Computed values

Q: What does HSE06 ΔSCF on r2SCAN+rVV10 geometries give for a C atom (in C4H10BO2; bonded to 3 H and C; one of 2 alike) of the adsorbed product of the step O-H* + B(OEt)3 → O-B(OEt)2* + EtOH on α-cristobalite SiO₂(101) surface with 4.9 single silanol groups per nm² (surface coverage 0.61 nm⁻²) (remark: not checked against measurements; the product may have lower forms)?
A: The core-level C 1s binding-energy shift (relative to C bonded to 3 H and C in gaseous B(OEt)3) is -0.20 eV.

Q: What does PBEsol ΔSCF on r2SCAN+rVV10 geometries give for a C atom (bonded to N and 2 C; C-N 1.35 Å, C-C 1.40 to 1.41 Å) of intact adsorbed benzotriazole on hydroxylated anatase TiO₂(001) surface (4.7 terminal OH/nm²) (surface coverage 0.78 nm⁻²) (remark: not checked against measurements; the real surface's full reconstruction is left out)?
A: The core-level C 1s binding-energy shift (relative to C bonded to N and 2 C in gaseous benzotriazole, 1.36, 1.39 and 1.41 Å from its heavy neighbours) is -0.14 eV.

Q: What does HSE06 ΔSCF give for a C atom (bonded to 1 C at 1.33 Å and 3 Si at 1.97 to 1.99 Å; bonded to the added C; 0.2 Å into the 4H-SiC from the interface) at interstitial C (charge 0; 1.0 Å into the amorphous SiO2 from the interface) in a stack of SiO2 on 4H-SiC(1-100) (remark: atoms' shifts narrowly missed their lab check; one small model of the interface; includes a wider rearrangement of the stack; atoms move off their sites)?
A: The core-level C 1s binding-energy shift (relative to the mean line inside the 4H-SiC without the defect) is 2.38 eV.

Q: What does PBEsol ΔSCF on r2SCAN+rVV10 geometries give for a C atom (bonded to 3 F and C; one of 2 alike) of intact adsorbed hexafluoroacetylacetone (enol) on bare Cu(100) (coverage 0.99 per nm²) (remark: not checked against measurements)?
A: The core-level C 1s binding-energy shift (relative to C bonded to 3 F and C in gaseous Hhfac, a mean over 2 such atoms, after adding the adsorbate-free surface's work function) is -2.85 eV.

Task: estimate the HSE06 ΔSCF on r2SCAN+rVV10 geometries result for a C atom (bonded to 3 H and C) of intact adsorbed BuSH on pristine monoclinic HfO₂(1̄11) (surface coverage 0.76 nm⁻²) (remark: not checked against measurements).
Answer: core-level C 1s binding-energy shift (relative to C bonded to 3 H and C in gaseous BuSH) -0.87 eV